First-principles data

Compound; Case; Theory; Remark; Result
polar orthorhombic Hf₀.₅Zr₀.₅O₂ (space group Pca2₁); (111) film at -1% biaxial strain, one quasi-random Hf16Zr16O64 cell, lowest unconstrained path found for polarization reversal in 32 formula units; DFT-r2SCAN; not checked against measurements; switching barrier 39.7 meV per formula unit
wurtzite-structure Al₀.₆₇Sc₀.₃₃N with 12.5% of its cation sites occupied by B; stress-free, one quasi-random Al26Sc16B6N48 cell, uniform polarization reversal through the layered hexagonal structure; r²SCAN+rVV10; not checked against measurements; "switching barrier 166.8 meV per formula unit; energy of the reversed state relative to the start, with the dopants left in place 56.3 meV per formula unit"
polar orthorhombic (Pca21) ZrO2 with Mg on 3.12% of the cation sites and compensating vacancies on 1.56% of the O sites; (111) film at -2% biaxial strain, one quasi-random Zr31MgO63 cell, uniform polarization reversal through the tetragonal structure; HSE06 on r²SCAN+rVV10 geometries; "not checked against measurements; probably an upper bound"; switching barrier 24.1 meV per formula unit
wurtzite AlN with Zn on 16.7% of the cation sites and Hf on 16.7% of the cation sites; stress-free, one quasi-random Al32Zn8Hf8N48 cell, uniform polarization reversal through the layered hexagonal structure; r²SCAN+rVV10; not checked against measurements; "switching barrier 162.3 meV per formula unit; energy of the reversed state relative to the start, with the dopants left in place -8.1 meV per formula unit; spontaneous polarization (half the charge switched along c) 120.5 μC/cm²"
HfO₂ in the polar orthorhombic (Pca2₁) phase with anion-site N (3.12%) and compensating vacancies on 1.56% of the O sites; stress-free, Hf32O61N2 cell, uniform polarization reversal with the polar and spacer layers swapping roles; DFT-r2SCAN; "not checked against measurements; another path to the same state is lower"; switching barrier 87.5 meV per formula unit
Al/F co-substituted polar orthorhombic HfO₂, Al at 6.25% of the cation sublattice and F at 3.12% of the anion sublattice; stress-free, one quasi-random Hf30Al2O62F2 cell, uniform polarization reversal through the tetragonal structure; r²SCAN+rVV10; "not checked against measurements; the tetragonal structure is distorted"; "switching barrier 71.5 meV per formula unit; energy of the reversed state relative to the start, with the dopants left in place 24.2 meV per formula unit; spontaneous polarization (half the charge switched along c) 47.1 μC/cm²"
polar Pca2₁ phase of HfO₂ with 12.5 cat.% In and compensating vacancies on 3.12% of O sites; stress-free, one quasi-random Hf28In4O62 cell, uniform polarization reversal with the polar and spacer layers swapping roles; DFT-PBEsol; not checked against measurements; "switching barrier 64.9 meV per formula unit; energy of the reversed state relative to the start, with the dopants left in place 24.7 meV per formula unit; spontaneous polarization (half the charge switched along c) 45.1 μC/cm²"
wurtzite-structure Al₀.₇₅Sc₀.₂₅N with 2.08% of its cation sites occupied by La; stress-free, one quasi-random Al35Sc12LaN48 cell, uniform polarization reversal through the layered hexagonal structure; DFT (LDA); not checked against measurements; "switching barrier 101.7 meV per formula unit; energy of the reversed state relative to the start, with the dopants left in place 11.9 meV per formula unit; spontaneous polarization (half the charge switched along c) 116.4 μC/cm²"
Lu,Nb-codoped polar orthorhombic ZrO₂ (Pca2₁) with 3.12% Lu and 3.12% Nb on the cation sites; stress-free, one quasi-random Zr30LuNbO64 cell, uniform polarization reversal with the polar and spacer layers swapping roles; HSE06 on r²SCAN+rVV10 geometries; "not checked against measurements; the band's highest image may be no saddle; may be too low, as this method's own top may lie elsewhere; another path to the same state is lower"; switching barrier 36.6 meV per formula unit
polar Pca2₁ phase of Hf₀.₅Zr₀.₅O₂ with 6.25 cat.% Gd and compensating vacancies on 1.56% of O sites; (111) film at -3% biaxial strain, one quasi-random Hf15Zr15Gd2O63 cell, uniform polarization reversal through the tetragonal structure; r²SCAN+rVV10; not checked against measurements; "switching barrier 40.4 meV per formula unit; energy of the reversed state relative to the start, with the dopants left in place 28.5 meV per formula unit; spontaneous polarization (half the charge switched along c) 52.3 μC/cm²; spontaneous polarization (normal to the film) 31.5 μC/cm²"
polar Pca2₁ phase of HfO₂ with 3.12 cat.% Mg and compensating vacancies on 1.56% of O sites; (111) film at -3% biaxial strain, one quasi-random Hf31MgO63 cell, uniform polarization reversal through the tetragonal structure; DFT-r2SCAN; not checked against measurements; "switching barrier 36.4 meV per formula unit; energy of the reversed state relative to the start, with the dopants left in place 13.5 meV per formula unit; spontaneous polarization (half the charge switched along c) 52.5 μC/cm²"
polar Pca2₁ phase of Hf₀.₅Zr₀.₅O₂ with 12.5 cat.% In and compensating vacancies on 3.12% of O sites; stress-free, one quasi-random Hf14Zr14In4O62 cell, uniform polarization reversal with the polar and spacer layers swapping roles; DFT (LDA); not checked against measurements; "switching barrier 44.9 meV per formula unit; energy of the reversed state relative to the start, with the dopants left in place 36.4 meV per formula unit; spontaneous polarization (half the charge switched along c) 41.5 μC/cm²"
wurtzite-structure Al₀.₆₇Sc₀.₃₃N with 8.33% of its cation sites occupied by Y; (0001) film at -1% biaxial strain, one quasi-random Al28Sc16Y4N48 cell, uniform polarization reversal through the layered hexagonal structure; DFT (LDA); not checked against measurements; "switching barrier 237.1 meV per formula unit; energy of the reversed state relative to the start, with the dopants left in place 5.2 meV per formula unit"
polar orthorhombic (Pca21) HfO2 with Se on 6.25% of the anion sites; stress-free, Hf32O60Se4 cell, lowest unconstrained path found for polarization reversal in 32 formula units; HSE06 on r²SCAN+rVV10 geometries; "not checked against measurements; the path passes a structure below both polar states"; switching barrier 7.6 meV per formula unit
polar orthorhombic ZrO₂ (space group Pca2₁); (001) film at -2% biaxial strain, uniform polarization reversal with oxygen crossing the cation planes, through Pbcm; HSE06 on r²SCAN+rVV10 geometries; not checked against measurements; switching barrier 152.2 meV per formula unit
wurtzite-structure ZnO with 50% of its cation sites occupied by Ca; stress-free, one quasi-random Zn24Ca24O48 cell, lowest unconstrained path found for polarization reversal in 48 formula units; DFT-r2SCAN; not checked against measurements; switching barrier 13.0 meV per formula unit
polar orthorhombic ZrO₂ whose cation sites are 12.5% Y and 6.25% Ti, with 3.12% of the O sites vacant to compensate; stress-free, one quasi-random Zr26Y4Ti2O62 cell, lowest unconstrained path found for polarization reversal in 32 formula units; DFT (LDA); "not checked against measurements; the polar phase is strongly distorted"; switching barrier 56.4 meV per formula unit
Sn-doped polar orthorhombic (Pca2_1) ZrO₂ with Sn on 6.25% of the cation sites and uncompensated vacancies on 1.56% of the O sites; stress-free, one quasi-random Zr30Sn2O63 cell, uniform polarization reversal with oxygen crossing the cation planes, through Pbcm; HSE06 on r²SCAN+rVV10 geometries; not checked against measurements; switching barrier 154.8 meV per formula unit
Y/F co-substituted polar orthorhombic Hf₀.₅Zr₀.₅O₂, Y at 6.25% of the cation sublattice and F at 3.12% of the anion sublattice; stress-free, one quasi-random Hf15Zr15Y2O62F2 cell, uniform polarization reversal with oxygen crossing the cation planes, through Pbcm; HSE06 on r²SCAN+rVV10 geometries; not checked against measurements; switching barrier 172.1 meV per formula unit
wurtzite AlN with In on 8.33% of the cation sites, with the dopants filling adjacent basal planes in turn; stress-free, Al44In4N48 cell, lowest unconstrained path found for polarization reversal in 48 formula units; DFT-r2SCAN; not checked against measurements; switching barrier 92.9 meV per formula unit
wurtzite-structure ZnO with 50% of its cation sites occupied by Be; stress-free, one quasi-random Zn24Be24O48 cell, uniform polarization reversal through the layered hexagonal structure; DFT-PBEsol; not checked against measurements; "switching barrier 220.2 meV per formula unit; energy of the reversed state relative to the start, with the dopants left in place -2.7 meV per formula unit; spontaneous polarization (half the charge switched along c) 101.3 μC/cm²"
polar Pca2₁ phase of HfO₂ with 6.25 cat.% Nd and compensating vacancies on 1.56% of O sites; stress-free, one quasi-random Hf30Nd2O63 cell, uniform polarization reversal with the polar and spacer layers swapping roles; DFT-r2SCAN; "not checked against measurements; another path to the same state is lower"; switching barrier 62.8 meV per formula unit
Al/F co-substituted polar orthorhombic Hf₀.₅Zr₀.₅O₂, Al at 3.12% of the cation sublattice and F at 1.56% of the anion sublattice; stress-free, one quasi-random Zr16Hf15AlO63F cell, lowest unconstrained path found for polarization reversal in 32 formula units; HSE06 on r²SCAN+rVV10 geometries; not checked against measurements; switching barrier 44.5 meV per formula unit
polar orthorhombic HfO₂ whose cation sites are 3.12% La and 3.12% Sc, with 1.56% of the O sites vacant to compensate; stress-free, one quasi-random Hf30LaScO63 cell, uniform polarization reversal with the polar and spacer layers swapping roles; DFT-PBEsol; "not checked against measurements; another path to the same state is lower"; switching barrier 89.8 meV per formula unit
polar Pca2₁ phase of HfO₂ with 6.25 cat.% Lu and compensating vacancies on 1.56% of O sites; stress-free, one quasi-random Hf30Lu2O63 cell, lowest unconstrained path found for polarization reversal in 32 formula units; r²SCAN+rVV10; not checked against measurements; switching barrier 53.7 meV per formula unit
Ce-doped polar orthorhombic ZrO₂ (Pca2₁) with Ce on 6.25% of cation sites; (111) film at 0% biaxial strain, one quasi-random Zr30Ce2O64 cell, lowest unconstrained path found for polarization reversal in 32 formula units; HSE06 on r²SCAN+rVV10 geometries; not checked against measurements; switching barrier 30.7 meV per formula unit
wurtzite-structure AlN with 8.33% of its cation sites occupied by La; (0001) film at -1% biaxial strain, one quasi-random Al44La4N48 cell, lowest unconstrained path found for polarization reversal in 48 formula units; DFT-PBEsol; not checked against measurements; switching barrier 57.2 meV per formula unit
wurtzite-structure ZnO with 50% of its cation sites occupied by Mg; (0001) film at +1% biaxial strain, one quasi-random Zn24Mg24O48 cell, uniform polarization reversal through the layered hexagonal structure; r²SCAN+rVV10; not checked against measurements; "switching barrier 115.0 meV per formula unit; energy of the reversed state relative to the start, with the dopants left in place 0.0 meV per formula unit"
Ge-doped polar orthorhombic Hf₀.₅Zr₀.₅O₂ (Pca2₁) with Ge on 6.25% of cation sites; (111) film at +1% biaxial strain, one quasi-random Hf15Zr15Ge2O64 cell, lowest unconstrained path found for polarization reversal in 32 formula units; r²SCAN+rVV10; "not checked against measurements; the saddle is unconfirmed"; switching barrier 14.8 meV per formula unit
wurtzite-structure GaN with 8.33% of its cation sites occupied by Y; (0001) film at -2% biaxial strain, one quasi-random Ga44Y4N48 cell, uniform polarization reversal through the layered hexagonal structure; DFT-r2SCAN; not checked against measurements; "switching barrier 572.6 meV per formula unit; energy of the reversed state relative to the start, with the dopants left in place 0.3 meV per formula unit"
polar Pca2₁ phase of ZrO₂ with 3.12 cat.% Sr and compensating vacancies on 1.56% of O sites; (001) film at -1% biaxial strain, one quasi-random Zr31SrO63 cell, lowest unconstrained path found for polarization reversal in 32 formula units; r²SCAN+rVV10; not checked against measurements; switching barrier 28.8 meV per formula unit
wurtzite-structure AlN containing 8.33 at.% zinc and 4.17 at.% vanadium relative to total cations; stress-free, one quasi-random Al42Zn4V2N48 cell, lowest unconstrained path found for polarization reversal in 48 formula units; r²SCAN+rVV10; not checked against measurements; switching barrier 87.9 meV per formula unit